- Cu3Nb7O19 (P63/m): r2SCAN+U E_form -2.59 eV/atom
- Mn2Co3Ge (P-3m1): r2SCAN meta-GGA E_form -0.23 eV/atom
- tetragonal Be2NF (P-4m2): r2SCAN+rVV10 E_form -1.93 eV/atom
- monoclinic Li6InN3 (C2/m): r2SCAN meta-GGA E_form -0.44 eV/atom
- monoclinic CuS4O13 (P21/c): r2SCAN+U+rVV10 E_form -1.25 eV/atom
- GaZrF7 (Pnma): r2SCAN meta-GGA E_form -3.52 eV/atom
- hexagonal Al2Te3 (P61): r2SCAN meta-GGA E_form -0.51 eV/atom [measured: Al2Te3 (phase not stated): formation enthalpy -319 kJ/mol, or -0.6612 eV/atom]
- monoclinic Cs2NaY4CuTa8O28 (C2): HSE06 hybrid DFT E_form -2.98 eV/atom
- cubic YRh2In (Fm-3m): r2SCAN meta-GGA E_form -0.81 eV/atom
- orthorhombic Ba3Ag2O5 (Cmcm): r2SCAN meta-GGA E_form -1.86 eV/atom
- monoclinic KGeSi2As3 (C2/m): r2SCAN+rVV10 E_form -0.27 eV/atom
- TiSi2O6 (I-42d): HSE06 hybrid DFT E_form -2.99 eV/atom
- orthorhombic Mg19OsS20 (Pmmm): r2SCAN+rVV10 E_form -1.57 eV/atom
- Hf2GeAs (P63/mmc): r2SCAN meta-GGA E_form -0.90 eV/atom
- PrBi8Fe7(BO3)16 (R3): r2SCAN+U E_form -2.19 eV/atom
- monoclinic K2TlSc3O6 (C2/m): HSEsol E_form -2.78 eV/atom